compound; system; theory; remark; result
CH3CH2OH(ads) → CH3CHOH(ads) + H(ads) on Mo(110) at a CH2CHCH2 precoverage of 2.7 nm⁻²; simulation cell of 1.12 nm² in the surface plane; RPBE//rev-vdW-DF2; -; "reverse activation energy relative to the separately adsorbed products 0.86 eV; transition-state energy relative to that on the clean surface, both referenced to the gas phase 0.41 eV"
decomposition of HCHO* into HCO* and H* over Ru(0001) with MeCp preadsorbed at 1.9 × 10¹⁴ cm⁻²; simulation cell of 1.59 nm² in the surface plane; RPBE//rev-vdW-DF2; an adsorbed state may be short-lived; reverse activation energy relative to the separately adsorbed products 0.55 eV
Cl loss from SiHCl3* to give SiHCl2* and Cl* on the Si-terminated (112) facet of tetragonal-phase WSi2 already carrying 12.9 O adatoms per nm²; simulation cell of 1.24 nm² in the surface plane; RPBE//rev-vdW-DF2; "the surface itself rearranges; may include a further rebuilding of the surface; the barrier may be too low, as DFT didn't follow the whole path"; "reverse activation energy relative to the separately adsorbed products 1.75 eV; transition-state energy referenced to the vapour-phase reactant 1.93 eV"
elementary step SiHCl3* → SiHCl2* + Cl* on the Si termination of Mo3Si(110) at 7.4 nm⁻² Br precoverage; simulation cell of 1.35 nm² in the surface plane; r2SCAN+rVV10//rev-vdW-DF2; "the same calculation in rev-vdW-DF2 missed its lab check on clean surfaces' barriers; an adsorbed state may be short-lived; the barrier may be too high, as the path starts above the reactants' lowest state; the layer rearranges into a higher form than its reference, and a lower one may exist; a lower path may have been missed"; reverse activation energy relative to the separately adsorbed products 0.65 eV
elementary step SiHCl3* → SiHCl2* + Cl* on the Si termination of TaSi2(10-12) at 7.9 nm⁻² Br precoverage; simulation cell of 1.53 nm² in the surface plane; rev-vdW-DF2; "this method missed its lab check on clean surfaces' barriers; the surface itself rearranges; the layer rearranges into a lower form than its reference; the layer rearranges into a higher form than its reference, and a lower one may exist; the layer has a lower arrangement that the search missed; may include a further rebuilding of the surface; only an estimate, as no saddle converged"; reverse activation energy relative to the separately adsorbed products 1.30 eV
dissociation of adsorbed CoH(PF3)4 into adsorbed Co(PF3)4 and H on Co/Si-terminated CoSi(100) with 5.1 preadsorbed P atoms per nm²; simulation cell of 1.56 nm² in the surface plane; optB88-vdW//rev-vdW-DF2; "the same calculation in rev-vdW-DF2 missed its lab check on clean surfaces' barriers; the surface itself rearranges"; reverse activation energy relative to the separately adsorbed products 0.50 eV
SiH2Cl2* → SiH2Cl* + Cl* on the Si-terminated CoSi2(111) surface with 0.7 iPr-DAD/nm² preadsorbed; 1.49 nm² cell, iPr-dad: 1,4-diisopropyl-1,4-diazabutadiene; RPBE//rev-vdW-DF2; -; "reverse activation energy relative to the separately adsorbed products 1.40 eV; transition-state energy referenced to the vapour-phase reactant 0.98 eV"
dissociation of adsorbed H2O2 into adsorbed OOH and H on Ir(111) with 1.9 preadsorbed Cp ligands per nm²; simulation cell of 1.61 nm² in the surface plane; RPBE//rev-vdW-DF2; "an adsorbed state may be short-lived; the layer has a lower arrangement that the search missed"; reverse activation energy relative to the separately adsorbed products 0.62 eV
reaction SiHCl3* → SiHCl2* + Cl* on Ni-terminated δ-Ni2Si(100) (axes b < a < c) precovered with 5.7 Cl per nm²; simulation cell of 1.05 nm² in the surface plane; rev-vdW-DF2; "this method missed its lab check on clean surfaces' barriers; the layer rearranges into a higher form than its reference, and a lower one may exist; the barrier may be too high, as the path starts above the reactants' lowest state"; reverse activation energy relative to the separately adsorbed products 1.21 eV
the reaction NiCl2* → NiCl* + Cl* on Ni/Si-terminated NiSi(111) precovered with 2.6 Si per nm²; 1.16 nm² cell; optB88-vdW//rev-vdW-DF2; the same calculation in rev-vdW-DF2 missed its lab check on clean surfaces' barriers; "reverse activation energy relative to the separately adsorbed products 0.81 eV; transition-state energy referenced to the vapour-phase reactant -3.31 eV; transition-state energy relative to that on the clean surface, both referenced to the gas phase 0.51 eV"
reaction Al(CH3)* → Al* + CH3* on Al/Ir-terminated IrAl(110) precovered with 9.8 Al per nm²; simulation cell of 1.02 nm² in the surface plane; optB88-vdW//rev-vdW-DF2; "the same calculation in rev-vdW-DF2 missed its lab check on clean surfaces' barriers; the search may have missed a lower arrangement of the layer"; "reverse activation energy relative to the separately adsorbed products 0.74 eV; transition-state energy relative to that on the clean surface, both referenced to the gas phase -0.16 eV"
reaction Si2H6* → SiH3SiH2* + H* on Si-terminated MnP-type RhSi(011) (axes b < a < c) precovered with 4.4 CH2CHCH2 per nm²; simulation cell of 1.58 nm² in the surface plane; r2SCAN+rVV10//rev-vdW-DF2; "the same calculation in rev-vdW-DF2 missed its lab check on clean surfaces' barriers; the layer rearranges into a higher form than its reference, and a lower one may exist; the barrier may be too high, as the path starts above the reactants' lowest state; the saddle is mainly another motion than the bond's breaking"; reverse activation energy relative to the separately adsorbed products 2.29 eV
Cl transfer from adsorbed SiHCl3 to the surface, leaving adsorbed SiHCl2, on Si-terminated C54-TiSi2(111) already bearing 4.4 CH3CH(CH3)O per square nanometer; simulation cell of 1.36 nm² in the surface plane; RPBE//rev-vdW-DF2; "the surface itself rearranges; the layer rearranges into a higher form than its reference, and a lower one may exist; an adsorbed state may be short-lived; the layer has a lower arrangement that the search missed; counts from the reactant's rearranged layer; the search may have missed a lower arrangement of the layer; the barrier may be too low, as DFT didn't follow the whole path; a lower path may have been missed"; reverse activation energy relative to the separately adsorbed products 0.48 eV
Si2H6* dissociation to 2 SiH3* on NbSi2(10-12) (Si-terminated) with a preadsorbed N(CH3)2 coverage of 3.9 nm⁻²; simulation cell of 1.53 nm² in the surface plane; rev-vdW-DF2; "this method missed its lab check on clean surfaces' barriers; the layer rearranges into a higher form than its reference, and a lower one may exist; an earlier saddle may be higher"; "reverse activation energy relative to the separately adsorbed products 0.83 eV; transition-state energy referenced to the vapour-phase reactant -0.18 eV"
transfer of one hydrogen atom from AlH(CH3)2* to the surface, leaving Al(CH3)2*, on CoAl(110) (Al/Co-terminated, 6.6 preadsorbed CH3/nm²); simulation cell of 0.91 nm² in the surface plane; optB88-vdW//rev-vdW-DF2; "the same calculation in rev-vdW-DF2 missed its lab check on clean surfaces' barriers; the layer rearranges into a higher form than its reference, and a lower one may exist; an adsorbed state may be short-lived"; reverse activation energy relative to the separately adsorbed products 0.07 eV
reaction EtCpH* → (EtCp)* + H* on Si-terminated NiSi2(111) precovered with 13.0 Si per nm²; 1.15 nm² cell, EtCpH: 1-ethylcyclopentadiene; RPBE//rev-vdW-DF2; "the surface itself rearranges; the layer rearranges into a higher form than its reference, and a lower one may exist; the barrier may be too high, as the path starts above the reactants' lowest state"; reverse activation energy relative to the separately adsorbed products 0.88 eV
the reaction CN* → C* + N* on Ru/Si-terminated CsCl-type RuSi(110) precovered with 14.4 Si per nm²; 0.97 nm² cell; rev-vdW-DF2; "this method missed its lab check on clean surfaces' barriers; the surface itself rearranges; only an estimate, as no saddle converged"; "reverse activation energy relative to the separately adsorbed products 2.74 eV; transition-state energy relative to that on the clean surface, both referenced to the gas phase -0.77 eV"
decomposition of CH3CH2OH* into CH3CHOH* and H* over Rh(111) with MeCp preadsorbed at 1.9 × 10¹⁴ cm⁻²; simulation cell of 1.57 nm² in the surface plane; RPBE//rev-vdW-DF2; -; reverse activation energy relative to the separately adsorbed products 0.52 eV
the reaction Si2H6* → 2 SiH3* on Si-terminated tetragonal MoSi2(112) precovered with 4.0 N(CH3)2 per nm²; 1.24 nm² cell; r2SCAN+rVV10//rev-vdW-DF2; "the same calculation in rev-vdW-DF2 missed its lab check on clean surfaces' barriers; an adsorbed state may be short-lived; the barrier may be too high, as the path starts above the reactants' lowest state"; reverse activation energy relative to the separately adsorbed products 1.79 eV
the reaction AlH(CH3)2* → AlH(CH3)* + CH3* on Al-terminated Al3Ta(110) precovered with 17.9 Ta per nm²; 1.4 nm² cell; optB88-vdW//rev-vdW-DF2; "the same calculation in rev-vdW-DF2 missed its lab check on clean surfaces' barriers; an adsorbed state may be short-lived; the barrier may be too high, as the path starts above the reactants' lowest state; further bonds break past the saddle"; reverse activation energy relative to the separately adsorbed products 0.89 eV